Al6P3As2Sb in Pmm2 by PET-MAD-S 1.6 (machine-learned potential) -> enthalpy of formation -0.6 eV per atom